{"formula": "Ru(CH2CHCHCH2)(CO)3* dissociation into Ru(CO)3* and CH2CHCHCH2* on Ru(0001) with 7.5 preadsorbed CO per nm²", "case": "cell cross-section 1.59 nm^2", "xc": "RPBE//rev-vdW-DF2", "remark": "the saddle has no imaginary mode on a rigid slab; it binds differently on the clean surface", "ETS(covered) − ETS(clean), both relative to the gas phase [eV]": 3.94}